First-principles data

ScMn6Sn2Ge4 (P6/mmm)
functional: DFT-r2SCAN
second-order elastic constant C11: 221 GPa
second-order elastic constant C12: 57.1 GPa
second-order elastic constant C13: 55.8 GPa
second-order elastic constant C33: 187 GPa
second-order elastic constant C44: 76.0 GPa

SnTa2O6 (C2/c)
functional: DFT-r2SCAN
second-order elastic constant C44: 117 GPa
second-order elastic constant C55: 60.2 GPa
second-order elastic constant C66: 65.0 GPa
second-order elastic constant C15: 28.6 GPa
second-order elastic constant C25: 1.0 GPa
second-order elastic constant C35: 29.5 GPa

LaGa6Al (P4/mmm)
functional: DFT-r2SCAN
second-order elastic constant C11: 91.6 GPa
second-order elastic constant C12: 76.2 GPa
second-order elastic constant C13: 37.9 GPa
second-order elastic constant C33: 155 GPa
second-order elastic constant C44: 51.7 GPa
second-order elastic constant C66: 3.2 GPa

C28H28CdCl2N8 (P-1)
functional: r²SCAN+rVV10
second-order elastic constant C45: 0.0 GPa
second-order elastic constant C46: -0.6 GPa
second-order elastic constant C56: -0.8 GPa

Ta4W3Cr (P4/mmm)
functional: DFT-r2SCAN
second-order elastic constant C11: 361 GPa
second-order elastic constant C12: 170 GPa
second-order elastic constant C13: 168 GPa
second-order elastic constant C33: 366 GPa
second-order elastic constant C44: 67.3 GPa
second-order elastic constant C66: 68.6 GPa

Sr3SnRuO7 (I4mm)
functional: DFT-r2SCAN
second-order elastic constant C11: 289 GPa
second-order elastic constant C12: 61.6 GPa
second-order elastic constant C13: 91.3 GPa
second-order elastic constant C33: 263 GPa
second-order elastic constant C44: 70.3 GPa
second-order elastic constant C66: 67.8 GPa

YMgScS4 (Imma)
functional: DFT-r2SCAN
second-order elastic constant C11: 110 GPa
second-order elastic constant C12: 40.4 GPa
second-order elastic constant C13: 55.4 GPa
second-order elastic constant C22: 115 GPa
second-order elastic constant C23: 59.2 GPa
second-order elastic constant C33: 97.3 GPa

Rh6CuZn (C2/m)
functional: DFT-r2SCAN
second-order elastic constant C11: 384 GPa
second-order elastic constant C12: 194 GPa
second-order elastic constant C13: 149 GPa
second-order elastic constant C22: 336 GPa
second-order elastic constant C23: 199 GPa
second-order elastic constant C33: 380 GPa

Co3Se4O10Cl2 (C2/m)
functional: r²SCAN+U
second-order elastic constant C46: 5.6 GPa

LaAuSn2 (P21/m)
functional: DFT-r2SCAN
second-order elastic constant C11: 78.3 GPa
second-order elastic constant C12: 46.4 GPa
second-order elastic constant C13: 36.4 GPa
second-order elastic constant C22: 114 GPa
second-order elastic constant C23: 47.1 GPa
second-order elastic constant C33: 122 GPa

Mg2Pt5Cu (I4/mmm)
functional: DFT-r2SCAN
second-order elastic constant C11: 329 GPa
second-order elastic constant C12: 96.3 GPa
second-order elastic constant C13: 156 GPa
second-order elastic constant C33: 249 GPa
second-order elastic constant C44: 106 GPa
second-order elastic constant C66: 58.1 GPa

BaCaZnAs2 (Cmc21)
functional: r²SCAN+rVV10
second-order elastic constant C11: 110 GPa
second-order elastic constant C12: 39.8 GPa
second-order elastic constant C13: 25.5 GPa
second-order elastic constant C22: 93.3 GPa
second-order elastic constant C23: 30.2 GPa
second-order elastic constant C33: 66.6 GPa

FeRh6Pt (P4/mmm)
functional: DFT-r2SCAN
second-order elastic constant C11: 471 GPa
second-order elastic constant C12: 126 GPa
second-order elastic constant C13: 197 GPa
second-order elastic constant C33: 381 GPa
second-order elastic constant C44: 167 GPa
second-order elastic constant C66: 89.8 GPa

LiAlP2S6 (C2/c)
functional: r²SCAN+rVV10
second-order elastic constant C46: -2.1 GPa

strontium sulfate (P21/c)
functional: DFT-r2SCAN
second-order elastic constant C44: 28.9 GPa
second-order elastic constant C55: 25.2 GPa
second-order elastic constant C66: 30.4 GPa
second-order elastic constant C15: -1.2 GPa
second-order elastic constant C25: -7.9 GPa
second-order elastic constant C35: -10.7 GPa

Rb4Mg3H10 (Cmce)
functional: DFT-r2SCAN
second-order elastic constant C11: 48.6 GPa
second-order elastic constant C12: 10.7 GPa
second-order elastic constant C13: 8.7 GPa
second-order elastic constant C22: 42.5 GPa
second-order elastic constant C23: 13.3 GPa
second-order elastic constant C33: 44.3 GPa